Calculated properties

- amorphous Si40O40N18C10H14 cell representing SiOCN with 11 at.% H, reaction Si-C + H2O → Si-OH + H-C of one molecule with one Si-C bond, at one 1.98 Å Si–C linkage selected for a low-energy saddle point, target Si bonded to 3 O and 1 C, leaving C to 2 H and 2 Si, with Si–C–X angles of 101°, 102° and 140°: rev-vdW-DF2 on r2SCAN+rVV10 geometries (remark: not checked against measurements; the glass is a bond-switching model) energy of the molecule beside the bond before it reacts (relative to the free gas and the empty glass) 0.26 eV
- HfSiO4 (amorphous), reaction Hf-O + H2 → Hf-H + H-O of one molecule with one Hf-O bond, local geometry of one bond selected for a low transition state: length 2.1 Å, Hf–O–Hf angles involving it 97° and 108°, 5 O nearest neighbours at the attacked Hf, 3 Hf at the leaving O: r2SCAN+rVV10 (remark: not checked against measurements; a learned potential made the glass; the search is unsure in glasses with a metal) energy of the molecule beside the bond before it reacts (relative to the free gas and the empty glass) -0.06 eV
- TiO2 (amorphous), reaction Ti-O + H2 → Ti-H + H-O of one molecule with one Ti-O bond, for one representative 1.92 Å Ti–O bond, attacked Ti coordinated by 6 O, leaving O by 3 Ti, at 102° and 160° to the breaking bond: PBE0-D3(BJ) on r2SCAN+rVV10 geometries (remark: not checked against measurements; a learned potential made the glass; the search is unsure in glasses with a metal) energy of the molecule beside the bond before it reacts (relative to the free gas and the empty glass) 0.37 eV
- hydrogenated amorphous SiCN with 39 atomic percent hydrogen (simulated as Si36N22C28H54), reaction Si-H + HCl → Si-Cl + H2 of one molecule with one Si-H bond, one 1.5 Å bond chosen for a low-energy saddle point, first coordination shell 1 H + 2 N + 1 C around the attacked Si and 1 Si around the leaving H: r2SCAN+rVV10 (remark: not checked against measurements; the glass is a bond-switching model) energy of the molecule beside the bond before it reacts (relative to the free gas and the empty glass) 0.30 eV
- GeO2 (amorphous), reaction Ge-O + H2 → Ge-H + H-O of one molecule with one Ge-O bond, one bond chosen as representative, 1.76 Å long, coordination 4 O at the attacked Ge and 2 Ge at the leaving O, angle at that O 126°: r2SCAN on r2SCAN+rVV10 geometries (remark: not checked against measurements; a learned potential made the glass) energy of the molecule beside the bond before it reacts (relative to the free gas and the empty glass) 0.02 eV
- LaAlO3 (amorphous), reaction La-O + NH3 → La-NH2 + H-O of one molecule with one La-O bond, one representative site: d(La–O) = 2.45 Å, attacked La neighbors 6 O, leaving O neighbors 1 Al + 3 La, ∠La–O–X = 99°, 112°, 121° from this bond: rev-vdW-DF2 on r2SCAN+rVV10 geometries (remark: not checked against measurements; a learned potential made the glass; other bonds change too; the search is unsure in glasses with a metal) energy of the molecule beside the bond before it reacts (relative to the free gas and the empty glass) 1.82 eV
- phosphosilicate glass with one P to eight Si (modelled as Si32P4O74), reaction P-O + H2 → P-H + H-O of one molecule with one P-O bond, at one 1.58 Å bond picked for a low product, with the attacked P bonded to 4 O, and the leaving O to 1 P and 1 Si at an angle of 147° to the bond: rev-vdW-DF2 on r2SCAN+rVV10 geometries (remark: not checked against measurements; the glass is a bond-switching model) energy of the molecule beside the bond before it reacts (relative to the free gas and the empty glass) 0.01 eV
- GeS2 (amorphous), reaction Ge-S + H2O → Ge-OH + H-S of one molecule with one Ge-S bond, one bond chosen as representative, 2.26 Å long, coordination 4 S at the attacked Ge and 2 Ge at the leaving S, angle at that S 82°: r2SCAN on r2SCAN+rVV10 geometries (remark: not checked against measurements; a learned potential made the glass) energy of the molecule beside the bond before it reacts (relative to the free gas and the empty glass) 0.13 eV